- Pd4NiAl5 (P4/mmm), Ge substituting for Al (site 1 of 3), 1 in 20: DFT (r2SCAN) density of states within about 0.4 eV of the Fermi level 0.324 states/eV per atom
- Ti3SiGe2 (P63/mmc): DFT (PBEsol) density of states within about 0.4 eV of the Fermi level 0.408 states/eV per atom
- RbLiBr2 (Immm), (001) surface, 7.7 Å film: hybrid DFT (HSE06) calculated smallest direct gap 4.966 eV
- MnCoTe2 (P-4m2), sheet, 1 layer: hybrid DFT (HSE06) calculated band gap 0.00 eV
- CoFe₃P₄ (Pm): DFT (PBEsol) lattice constant a 5.022 Å, lattice constant b 3.109 Å, lattice constant c 5.617 Å
- Ga₂ZnAgSc₄ (R3̄m), substitutional lanthanum impurity at the scandium site (LaSc) (8-fold site), 1 in 16: hybrid DFT (HSE06) (remark: doubtful: it includes the strain energy of another functional's geometry) substitution energy 0.88 eV
- Ba2NF (R-3m), (10-10) surface, 3.4 Å film: r2SCAN+D3(BJ) ionization potential 1.49 eV
- Mg2TeS (Cm): DFT (r2SCAN) calculated band gap 2.53 eV
- Co₃RuGe₃Si (R3), neutral ruthenium-on-germanium antisite defect (RuGe), 32-atom cell: DFT (PBEsol) density of states within about 0.4 eV of the Fermi level 0.768 states/eV per atom, net spin moment of the cell 0.000 μB, largest spin moment on one atom 0.000 μB
- TiZr₄Hf₂Sc (P4/mmm), neutral interstitial titanium (Tiᵢ), 32-atom cell, from the pure elements: r2SCAN+SOC (remark: doubtful: it includes the strain energy of another functional's geometry) formation energy 2.09 eV
- OsNaKCl₆ (P312), substitutional silver impurity at the sodium site (AgNa), 1 in 6: BEEF-vdW net spin moment of the cell 12 μB, largest spin moment on one atom 1.460 μB
- Sn₅Sr₃ (Cmcm): LAK (remark: doubtful: it includes the strain energy of another functional's geometry) formation energy -0.47 eV per atom
- In₈La₂Sr₃Ba₃ (I4/mmm): WC (remark: doubtful: it includes the strain energy of another functional's geometry) energy of mixing from Sr3LaIn4 and Ba3LaIn4 in the P4/mmm structure -0.583 meV/atom
- Rh2O3(II)-type Fe₂O₃, substitutional phosphorus impurity at the oxygen site (PO) (site 1 of 2), 1 in 24: hybrid DFT (HSE06) (remark: doubtful: the cells may be in different spin or electronic states, so their differences needn't come from the stated change) calculated widest gap near the Fermi level 1.112 eV, calculated gap between filled and empty levels 1.112 eV [experimental value: undoped Fe2O3 (R-3c): band gap 2.3 eV]
- YLaGeSe (R3m), substitutional phosphorus impurity at the germanium site (PGe), 1 in 7: DFT (r2SCAN) lattice constant a 4.253 Å, lattice constant c 20.93 Å, mean distance from the doped site to its 6 nearest neighbours 2.940 Å, change in volume per atom -0.969 %
- V₂MgO₆ (C2/m): r2SCAN0 calculated widest gap near the Fermi level 5.204 eV, calculated gap between filled and empty levels 5.204 eV
- FeNa₂Se₂ (Ibam): hybrid DFT (HSE06) (remark: not the ground state) calculated widest gap near the Fermi level 1.843 eV, calculated gap between filled and empty levels 1.843 eV, largest spin moment on one atom 3.521 μB
- La5PSe4 (I4/mmm), (110) surface, 9.0 Å film: DFT (r2SCAN) density of states within about 0.2 eV of the Fermi level 0.437 states/eV per atom
- In₂AlN₂Sb (Cm): DFT (PBEsol) density of states within about 0.4 eV of the Fermi level 0.188 states/eV per atom
- B2NP (Pmn21): hybrid DFT (HSE06) calculated smallest direct gap 1.512 eV, hole mass (harmonic mean over directions) 0.348 m_e
- Ga₂ZnY₃ (P4/mmm), (110) slab, 7.4 Å film: DFT (r2SCAN) calculated band gap 0.00 eV
- Sn₂NbS₄Se₂ (C2/m): rev-vdW-DF2 (remark: doubtful: it includes the strain energy of another functional's geometry) formation energy -0.55 eV per atom
- Bi₂YLa (R3̄m), (112̄0) slab, 4.5 Å film: hybrid DFT (HSE06) (remark: doubtful: it includes the strain energy of another functional's geometry) surface energy 0.79 J/m²
- Sc₆O₃N₂ (C2/m): OFR2 density of states within about 0.4 eV of the Fermi level 0.364 states/eV per atom, energy of mixing from Sc6N5 and Sc6O5 in the C2/m structure -63.39 meV/atom
- La5Ga2 (C2/c), (001) surface, 8.7 Å film: PET-OMAD-S (machine-learned potential) (remark: doubtful: the cells may differ in a second way, such as a distortion that only some of them made, so their differences needn't come from the stated change) surface energy 0.73 J/m²
- NbTaC₂ (P4/nmm): DFT (PBEsol) formation energy -0.66 eV per atom
- AlZr₃C₂ MAX phase, substitutional indium impurity at the zirconium site (InZr) (6-fold site), 1 in 18: DFT (r2SCAN) density of states within about 0.4 eV of the Fermi level 0.283 states/eV per atom
- ilmenite-type ZnGeO₃: SevenNet-0 (machine-learned potential) bulk modulus 163 GPa
- Ga₅RuHf (P4/mmm), substitutional tungsten impurity at the hafnium site (WHf), 1 in 4: DFT (r2SCAN) lattice constant a 4.232 Å, lattice constant c 6.505 Å, mean distance from the doped site to its 14 nearest neighbours 2.973 Å, change in volume per atom -0.346 %
- ZrTeSe₄ (C2/m), two-dimensional structure, 1 layer: TM (remark: doubtful: it includes the strain energy of another functional's geometry) formation energy -0.65 eV per atom
- W₂Ta₂S₅Se₃ (P3m1): r2SCAN+D3(BJ) density of states within about 0.4 eV of the Fermi level 0.329 states/eV per atom
- Sc₆Mg₂CO (Fm3̄m), substitutional zinc impurity at the magnesium site (ZnMg), 1 in 6: vdW-DF2 substitution energy -0.61 eV